{"compound": "PHF4", "space_group": "Fmm2", "method": "r2SCAN+rVV10", "magnetization M [μB per atom]": 0.0}
{"compound": "CaV2O6", "space_group": "I4mm", "method": "HSE", "magnetization M [μB per atom]": 0.0}